DFT results

| Crystal | Symmetry | System | Theory | Remark | Result |
|---|---|---|---|---|---|
| CsPbBiI6 | P312 | - | r2SCAN+D3(BJ) | doubtful: it includes the strain energy of another functional's geometry | energy of formation -1.11 eV per atom |
| Si3C | P-4m2, No. 115 | (001) in-plane biaxial strain of +1.6% | vdW-DF3-opt2 | - | density of states within about 0.2 eV of the Fermi level 0.088 states/eV per atom; energy relative to the unstrained cell 4.992 meV/atom; mean in-plane stress, positive in tension 3.464 GPa |
| Sr6AlFeO2 | Fm-3m, No. 225 | - | SevenNet-l3i5 (machine-learned potential) | doubtful: the cell and its end members may not have kept one structure | energy of mixing from Sr3AlO and Sr3FeO in the Pm-3m structure 1.871 meV/atom |
| In4N2PAs | I-4, No. 82 | (001) in-plane biaxial strain of +3% | DFT-r2SCAN | - | calculated band gap 0.00 eV |